DFT results

AuAg3 (space group C2/m), neutral Au vacancy, 36-atom cell, Ag-rich / PBEsol / formation energy 1.0 eV
chalcopyrite cadmium silicon arsenide (space group I$\bar{4}$2d, #122), S substitutional on As, on 1 of 16 sublattice sites / PBEsol / theoretical widest gap near the Fermi level 0.459 eV / theoretical gap between filled and empty levels 0.000 eV [experimental value: undoped CdSiAs2 (I-42d): band gap 1.6 eV]
InGa4Sb5 (space group I-4), Si substituting for Ga, 1 in 12 / r2SCAN (remark: doubtful) / substitution energy 1.5 eV
monoclinic ordered Sn$_{0.4}$Si$_{0.6}$ (space group Cm, #8), Sb substitutional on Sn (site 1 of 4), on 1 of 12 sublattice sites / vdW-DF3-opt2 / density of states within about 0.4 eV of the Fermi level 0.205 states/eV per atom
LaYMg5Cd (space group P4/mmm) / SevenNet-0 (machine-learned potential) / elastic Debye temperature 208.5 K
GeSnSiC3 (space group P1) / PET-OMat-S (machine-learned potential) / formation energy 0.6 eV per atom
Mg2In9Ga (space group P4/mmm), neutral Mg interstitial, 24-atom cell, from the pure elements / MACE-MPA-0 (machine-learned potential) / formation energy 0.2 eV
Zr2WMoS8 (space group Pm), neutral S vacancy (site 6 of 8), 24-atom cell, from the pure elements / rVV10 / formation energy 2.3 eV
monoclinic titanium diselenide (TiSe$_2$) (space group C2/m, #12) / rev-vdW-DF2 / density of states within about 0.4 eV of the Fermi level 0.347 states/eV per atom
hexagonal ordered LaNiAs$_{0.5}$P$_{0.5}$ (space group P$\bar{6}$m2, #187) / TASK / density of states within about 0.4 eV of the Fermi level 0.374 states/eV per atom
tetragonal Ca$_2$LaIn$_9$ (space group P4/mmm, #123), Mg substitutional on Ca, on 1 of 4 sublattice sites / HSE12 / density of states within about 0.4 eV of the Fermi level 0.391 states/eV per atom
orthorhombic Pt$_4$NiAlCo$_4$ (space group Cmmm, #65) / r2SCAN+rVV10 / density of states within about 0.4 eV of the Fermi level 0.706 states/eV per atom / spin polarisation near the Fermi level -57.62 % / largest spin moment on one atom 2.188 μB
orthorhombic Sr$_2$Au$_3$Al (space group Pmm2, #25) / r2SCAN / elastic Debye temperature 162.2 K
triclinic BaPdI$_4$O$_{12}$ (space group P1, #1), Sn substitutional on I (site 3 of 4), with 25% tin / HLE17 / net spin moment of the cell 1 μB / largest spin moment on one atom 0.370 μB
alpha-tantalum / LDA / reflectance at 589 nm 52.08 % / refractive index at 589 nm 1.724 / extinction coefficient at 589 nm 2.640 / refractive index at 193 nm 1.079 / extinction coefficient at 193 nm 3.116 [experimental value: refractive index 2.05 (at 579 nm)]
Sn6B3O9Br2Cl (space group R3) / HSE06 / theoretical band gap 3.5 eV
tetragonal NiAg$_8$ (space group I4/mmm, #139), neutral interstitial O atom, 27-atom supercell / PBEsol+DMFT / largest lasting moment of a d shell in the paramagnet 0.537 μB / largest instantaneous moment of a d shell 1.040 μB
monoclinic ordered Sn$_{0.5}$Ge$_{0.1875}$Si$_{0.3125}$ (space group Pm, #6) / r2SCAN / density of states within about 0.4 eV of the Fermi level 0.090 states/eV per atom
Fe6Co2PtNi (space group P4mm), Mn substituting for Fe (next to 4 Fe and 4 Ni), 16.7% Mn / HISS / density of states within about 0.4 eV of the Fermi level 0.249 states/eV per atom / spin polarisation near the Fermi level -26.21 % / net spin moment of the cell 23.7 μB / largest spin moment on one atom 3.723 μB
TaP (space group I41md) / r2SCAN / formation energy -1.0 eV per atom
orthorhombic MnSnPb (space group Ima2, #46) / PBEsol / density of states within about 0.4 eV of the Fermi level 0.692 states/eV per atom / spin polarisation near the Fermi level -18.63 % / largest spin moment on one atom 2.676 μB / energy of mixing from MnSn2 and MnPb2 in the I4/mcm structure 32.35 meV/atom
monoclinic Ti$_7$Nb$_3$ (space group C2/m, #12) / PET-OMat-S (machine-learned potential) / bulk modulus 112 GPa [experimental value: Ti0.7Nb0.3 (alloy, β (bcc), Im-3m): bulk modulus 118.7 GPa (single crystal, from single-crystal elastic constants)]
tetragonal RaCd$_2$P$_2$ (space group I4/mmm, #139), (100) surface plane, d$_{slab}$ = 8.5 Å / HSE06 / mean distance to the nearest neighbour 2.717 Å / distance between the film's outermost nuclei 6.780 Å / shortest distance between two atoms 2.512 Å
AgBC4N4 (space group P-43m), Ca substituting for Ag, 1 in 4 / PET-OMat-S+D3(BJ) (machine-learned potential) / substitution energy -5.0 eV